Calculated properties

Task: estimate the PBEsol result for La3N9Ti2Zr4 (space group C2/m, monoclinic).
Answer: net spin moment 0.0 μB per atom